BeZnSe2 in #115
functional: HSE
remark: doubtful: it includes the strain energy of another functional's geometry
mixing energy relative to ZnSe and BeSe in the F-43m structure: 31.73 meV atom⁻¹

Be3ZnSe4 in #215
functional: HSE
remark: doubtful: it includes the strain energy of another functional's geometry
mixing energy relative to ZnSe and BeSe in the F-43m structure: 30.26 meV atom⁻¹